DFT results

rev-vdW-DF2 run on adlayer of atomic Mo on Mo(110), 1.12 nm² cell (remark: lies above a mixture of thinner and denser layers in rev-vdW-DF2) finished: work function (3.6 per nm²) = 4.12 eV, mean Bader charge per adsorbate (3.6 per nm²) = -0.07 e, work function (5.3 per nm²) = 4.09 eV, mean Bader charge per adsorbate (5.3 per nm²) = -0.09 e, work function (7.1 per nm²) = 4.36 eV, mean Bader charge per adsorbate (7.1 per nm²) = -0.09 e
PBEsol run on AlCo in Pm-3m, #221, self-supporting film (orientation (110), thickness 3.99 nm), 20 atomic layers (remark: this method missed its lab check on elements' work functions) finished: work function = 4.95 eV
r2SCAN+rVV10 run on pseudomorphic Os on bare MgO(100), 1 monolayer finished: work function = 4.75 eV, shortest distance from the first layer to substrate O = 2.08 Å, Bader charge per atom of the first layer = -0.20 e, magnitude of the top layer's Hirshfeld spin moment per atom = 1.28 μB, top layer's d-band centre relative to the Fermi level = -1.25 eV
RPBE on rescaled r2SCAN geometries run on AlNi in Pm-3m, #221, suspended 0.94 nm diameter [110]-oriented nanowire, 24 atoms per repeat, as Al12Ni12 (remark: this method missed its lab check on elements' work functions) finished: work function = 4.23 eV
RPBE on rescaled r2SCAN geometries run on Ir in Fm-3m, #225, self-supporting film (orientation (111), thickness 1.11 nm), 5 atomic layers, with 7.8 F atoms/nm² adsorbed in an ordered layer on the top face (remark: this method missed its lab check on elements' work functions) finished: work function (mean of the top and bottom faces) = 6.32 eV
rev-vdW-DF2 run on layer of I adatoms on the (110) surface of CoSi2 with mixed Co-Si termination, 1.21 nm² cell finished: work function (3.3 per nm²) = 4.82 eV, mean Bader charge per adsorbate (3.3 per nm²) = -0.28 e, work function (4.1 per nm²) = 4.78 eV, mean Bader charge per adsorbate (4.1 per nm²) = -0.28 e, work function (4.9 per nm²) = 4.94 eV, mean Bader charge per adsorbate (4.9 per nm²) = -0.26 e
rev-vdW-DF2 run on AlCl on Rh(111), 1.01 nm² cell finished: work function (1.0 per nm²) = 5.74 eV, mean Bader charge per adsorbate (1.0 per nm²) = 1.13 e, work function (7.9 per nm²) = 5.20 eV, mean Bader charge per adsorbate (7.9 per nm²) = 1.16 e, work function (8.9 per nm²) = 5.24 eV, mean Bader charge per adsorbate (8.9 per nm²) = 1.15 e
rev-vdW-DF2//r2SCAN+rVV10 run on clean Ni(100) surface after uptake of 16.7 N atoms/nm², 0.96 nm² cell (remark: a rebuilt layer, which a real surface needn't reach; its electronic state is in doubt; r2SCAN+rVV10 missed its lab check on level shifts) finished: work function = 5.30 eV, change in work function from the unmodified surface = 0.11 eV
RPBE on rescaled r2SCAN geometries run on RhSi in P213, free-standing 0.64 nm diameter [111] nanowire, 20 atoms per repeat, as Rh10Si10 (remark: this method missed its lab check on elements' work functions; counted from a Fermi level inside its gap) finished: work function = 4.35 eV
rev-vdW-DF2 run on lone palladium atom on a free-standing one-layer 1H-TaS2 membrane with one missing S atom in the top face, where it lands from above, in a periodic sheet of 47 atoms finished: work function (on the atom's side) = 5.91 eV
RPBE on rescaled r2SCAN geometries run on TiSi2 in Fddd, free-standing 0.75 nm diameter [100] nanowire, with a the shortest axis and c the longest, 15 atoms per repeat, as Ti5Si10 (remark: this method missed its lab check on elements' work functions; partly reconstructed from the ideal cut) finished: work function = 4.27 eV
r2SCAN+rVV10 run on one Ir atom on free-standing graphene with a six-atom hole (one ring) whose 6 rim atoms are replaced by O, where it lands, in a periodic sheet of 66 atoms finished: work function (on the atom's side) = 4.26 eV
PBEsol on rescaled r2SCAN geometries run on ScAl3 in Pm-3m, #221, suspended 0.78 nm diameter [110]-oriented nanowire, 16 atoms per repeat, as Al12Sc4 (remark: this method missed its lab check on elements' work functions) finished: work function = 3.81 eV
rev-vdW-DF2 run on C6H6 adlayer on the Si-terminated WSi2(112) surface (tetragonal phase), 1.66 nm² cell (remark: at best metastable in rev-vdW-DF2; a forced packing, past saturation) finished: work function (4.8 per nm²) = 3.79 eV, mean Bader charge per adsorbate (4.8 per nm²) = -1.22 e
rev-vdW-DF2 run on O/ZrSi2(021) adatom layer (Si-terminated substrate, axes c < a < b), 0.92 nm² cell finished: work function (1.1 per nm²) = 4.96 eV, mean Bader charge per adsorbate (1.1 per nm²) = -1.45 e, work function (4.4 per nm²) = 4.90 eV, mean Bader charge per adsorbate (4.4 per nm²) = -1.50 e
PBEsol on rescaled r2SCAN geometries run on Ag in Fm-3m, #225, suspended 0.98 nm diameter [111]-oriented nanowire, 31 atoms per repeat (remark: this method missed its lab check on elements' work functions) finished: work function = 4.17 eV
r2SCAN+rVV10 run on pseudomorphic Cu on monolayer h-BN, 3 monolayers finished: work function = 4.96 eV, shortest distance from the first layer to substrate N = 3.15 Å, Bader charge per atom of the first layer = -0.02 e, magnitude of the top layer's Hirshfeld spin moment per atom = 0.00 μB, top layer's d-band centre relative to the Fermi level = -2.63 eV
rev-vdW-DF2 run on layer of Cl adatoms on the Al-terminated (100) surface of RuAl, 1.07 nm² cell (remark: the surface itself rearranges; at best metastable in rev-vdW-DF2) finished: work function (12.1 per nm²) = 6.04 eV, mean Bader charge per adsorbate (12.1 per nm²) = -0.78 e
rev-vdW-DF2 run on CH2CHCHCH2 on Ru(10-15), 1.35 nm² cell finished: work function (0.7 per nm²) = 4.50 eV, mean Bader charge per adsorbate (0.7 per nm²) = -0.36 e, work function (1.5 per nm²) = 4.18 eV, mean Bader charge per adsorbate (1.5 per nm²) = -0.40 e, work function (2.2 per nm²) = 4.11 eV, mean Bader charge per adsorbate (2.2 per nm²) = -0.38 e
r2SCAN+rVV10 run on coherent epitaxial Ir layer on the clean TiN(111) surface with Ti as the outermost substrate layer, 3 monolayers (remark: the slab's magnetism may be an artefact) finished: work function = 5.38 eV, shortest distance from the first layer to substrate Ti = 2.67 Å, Bader charge per atom of the first layer = -0.72 e, magnitude of the top layer's Hirshfeld spin moment per atom = 0.79 μB, top layer's d-band centre relative to the Fermi level = -1.96 eV
rev-vdW-DF2 run on Al(CH3) on Cu(111), 0.9 nm² cell finished: work function (1.1 per nm²) = 4.56 eV, mean Bader charge per adsorbate (1.1 per nm²) = 0.97 e, work function (4.4 per nm²) = 4.23 eV, mean Bader charge per adsorbate (4.4 per nm²) = 0.95 e, work function (6.7 per nm²) = 4.24 eV, mean Bader charge per adsorbate (6.7 per nm²) = 0.95 e
r2SCAN+rVV10 run on clean TiN(100), full inhibitor layer of acetylacetone (enol) (bound by Hacac → C5H7O2* + ½ H2), 1.78 nm² cell, 3.4 molecules per nm² (remark: its electronic state is in doubt) finished: work function = 2.56 eV
r2SCAN run on ZrN in Fm-3m, free-standing 0.61 nm diameter [110] nanowire, 8 atoms per repeat, as Zr4N4 (remark: this method missed its lab check on elements' work functions; magnetic here, unlike the bulk, perhaps spuriously) finished: work function = 3.18 eV
rev-vdW-DF2 run on an adlayer of iPr-dad on Si-terminated NiSi2(111), 1.54 nm² cell, iPr-dad: 1,4-diisopropyl-1,4-diazabutadiene (remark: the surface itself rearranges; a forced packing, past saturation) finished: work function (2.6 per nm²) = 3.43 eV, mean Bader charge per adsorbate (2.6 per nm²) = -1.33 e, work function (3.3 per nm²) = 2.75 eV, mean Bader charge per adsorbate (3.3 per nm²) = -1.24 e